C14H17N3O4S (P-1, no. 2) was studied in r²SCAN+rVV10, where its splitting of the top two valence bands equals 0.28 eV. Within r²SCAN, Ca2BiTaO6 (R-3) is found to have a splitting of the top two valence bands of 1.47 eV. rock-salt CsF (Fm-3m) was studied in r²SCAN, where its splitting of the top two valence bands equals 0.01 eV. Within r²SCAN+rVV10, K5RbI6 (C2/m, no. 12) is found to have a splitting of the top two valence bands of 0.00 eV. Bi4O9B2 (P21/c, no. 14) was studied in r²SCAN, where its splitting of the top two valence bands equals 0.00 eV. PbTlNaCl6 (P-31c, no. 163) was studied in r²SCAN+rVV10, where its splitting of the top two valence bands equals 0.00 eV. Hg2BaRb2Se4 (C2/m, no. 12) was studied in r²SCAN+rVV10, where its splitting of the top two valence bands equals 0.00 eV. ZnYAsO (R-3m, no. 166) was studied in r²SCAN, where its splitting of the top two valence bands equals 0.00 eV.